{"compound": "MoO2Br2(ads) → MoO2Br(ads) + Br(ads) on Mo(321) at a NH precoverage of 12.6 nm⁻²", "system": "1.11 nm² of surface per periodic cell", "method": "rev-vdW-DF2", "remark": "this method missed its lab check on clean surfaces' barriers", "energy of the transition state relative to the gas-phase reactant [eV]": -3.50}
{"compound": "low quartz (silicon(IV) oxide)", "system": "sulfur atom occupying an oxygen lattice site next to a germanium atom occupying a silicon lattice site (S_O–Ge_Si), charge -1, spin 1/2, about C1 symmetry, nucleus: O with 1 Si at 1.59 Å and 1 Ge at 1.81 Å, 1.81 Å from the atom with the most spin", "method": "HSE06", "remark": "a lower, rearranged state exists", "principal ¹⁷O hyperfine value (smallest in size) [MHz]": -31.2, "principal ¹⁷O hyperfine value (middle in size) [MHz]": -31.7, "principal ¹⁷O hyperfine value (largest in size) [MHz]": -45.8, "core-polarization part of the isotropic ¹⁷O hyperfine coupling [MHz]": 2.85}
{"compound": "(0001)-oriented α-Al2O3 with a hydroxylated surface (15.3 bridging OH sites/nm²)", "system": "band of the symmetric Si-C stretch of CH3 bonded to Si (one mode per cell) at the reacting site before the step O-SiMe3* + ZnEt2 → O-ZnEt* + SiMe3Et (earlier: SiMe3(NMe2) binds at O-H and loses NMe2 as HNMe2), cell covering 1.4 square nanometres", "method": "rev-vdW-DF2", "mean length of the stretching bonds [Å]": 1.894}
{"compound": "polar orthorhombic (Pca21) Hf0.5Zr0.5O2 with Y on 12.5% of the cation sites and F on 6.25% of the anion sites", "system": "stress-free, one quasi-random Hf14Zr14Y4O60F4 cell", "method": "HSE06 on r2SCAN+rVV10 geometries", "remark": "not checked against measurements", "theoretical band gap (counting any defect levels) [eV]": 5.7}
{"compound": "4-atom magnesium cluster supported on bare β-Mo2N(001)", "system": "most stable three-dimensional or standing geometry", "method": "PBEsol", "remark": "the heaped form may be barely stable, or a saddle", "shortest Mg-Mg distance within the cluster [Å]": 3.04, "shortest distance to a surface N atom [Å]": 2.10, "net Bader charge on the cluster [e]": 2.83, "net Hirshfeld spin moment on the cluster [μB]": 0.0, "adhesion energy against the free cluster frozen in this shape (positive if bound) [eV]": 5.66}
{"compound": "bare monoclinic HfO2(001)", "system": "B atom (in BF2; bonded to 2 F, and to 2 O of the surface) of reacted BF3 (split into BF2 (on Hf and O) and F (on Hf)), coverage 0.95 per nm²", "method": "r2SCAN on r2SCAN+rVV10 geometries", "remark": "the surface is metastable, as it has a lower form; other products may be lower", "Bader charge of B (ground state) [e]": 2.43, "Bader charge of B (with the core hole, counting its charge) [e]": 2.17, "adsorbate's gain of Bader electrons with the core hole (which overstates the charge transfer)": 0.82}
{"compound": "β-Si3N4(0001) (NH2: 6.0 nm⁻², NH: 6.0 nm⁻²)", "system": "etch step (*N)2SnF2 + HCl(g) → (*N)SnClF2 + *NH (HCl breaking the Sn-N back bond; once the site has reacted with 1 HF; Sn in place of the reacting Si atom; the site also has a dative bond to *NH2), computational cell spanning 1.50 nm² in the surface plane", "method": "r2SCAN+rVV10", "remark": "not checked against measurements; a proton is already shared or passed in the adsorbed state", "adsorption energy before reaction (negative if bound) [eV]": -1.19}
{"compound": "amorphous Ga-Zn mixed oxide with a molar Ga-to-Zn ratio of 2:1", "system": "O atom (bonded to 1 Ga and 2 Zn; 2.75 Å from the defect) at interstitial H (charge -1; as H on metal; nearest metals Ga at 1.6 Å, Ga at 2.7 Å, Zn at 3.0 Å, Zn at 3.0 Å and Ga at 3.1 Å)", "method": "r2SCAN", "remark": "such values missed their lab check; a learned potential made the glass; usually not the lowest form at this charge", "quadrupole coupling C_Q of ¹⁷O [MHz]": 5.21, "field-gradient asymmetry η": 0.08}
{"compound": "Pca2₁ HfO2 with 6.25% Ca on cation sites, compensated by vacancies on 3.12% of O sites", "system": "(001) film, biaxial strain ε = +2%, one Hf30Ca2O62 quasirandom cell, lowest-lying unconstrained +P to −P path found, 32 f.u.", "method": "HSE06 on r2SCAN+rVV10 geometries", "theoretical band gap (at the transition state) [eV]": 5.1}
{"compound": "reaction Ru(chd)(CO)3* → Ru(cyclo[CH2CHCHCHCHCH])(CO)3* + H* on Al-terminated RuAl(100) precovered with 14.9 Al per nm²", "system": "1.61 nm² cell, chd: 1,3-cyclohexadiene", "method": "harmonic transition-state theory on rev-vdW-DF2", "remark": "this method missed its lab check on clean surfaces' barriers; the surface itself rearranges; the layer is metastable; may be too fast, as any rise to the separated fragments isn't counted", "log10 of the forward rate constant in s⁻¹ (200 °C)": -2.1, "log10 of the forward rate constant in s⁻¹ (300 °C)": 0.7, "log10 of the forward rate constant in s⁻¹ (400 °C)": 2.6}
{"compound": "divanadium nitride (V2N)", "space_group": "P-31m", "system": "diffusion of interstitial tin", "method": "RPBE on r2SCAN geometries", "remark": "not checked against measurements", "migration barrier (within the (001) plane) [eV]": 2.18, "upper bound on the migration barrier (in all three dimensions) [eV]": 3.07, "solution energy at the highest saddle (against bulk Sn) [eV]": 9.33}
{"compound": "CH3OH* → CH2OH* + H* on Cp-precovered Rh(211) (1.7 Cp/nm²)", "system": "1.78 nm² of surface per periodic cell", "method": "RPBE//rev-vdW-DF2", "remark": "the search may have missed a lower arrangement of the layer; any barrier to entering the layer is left out", "energy of the transition state relative to the gas-phase reactant [eV]": 0.71}